CaAg3Ga2 [P6/mmm], Al substituting for Ga, 1 in 12; DFT (LDA) (remark: doubtful: it includes the strain energy of another functional's geometry); substitutional energy -0.11 eV
tetragonal Ba<sub>4</sub>In<sub>2</sub>O [I4<sub>1</sub>/amd], Bi<sub>In</sub>, site fraction 1/8; vdW-DF3-opt2 (remark: doubtful: it includes the strain energy of another functional's geometry); substitutional energy -0.83 eV
orthorhombic cadmium indium selenide (CdIn<sub>2</sub>Se<sub>4</sub>) [Fmm2], Sn<sub>In</sub> (site 2 of 2), site fraction 1/8; PET-MAD-S 1.6 (machine-learned potential); substitutional energy 0.99 eV
NbS<sub>2</sub>H, Te<sub>S</sub> in a sheet, site fraction 1/18; PET-OMat-S (machine-learned potential); substitutional energy 0.65 eV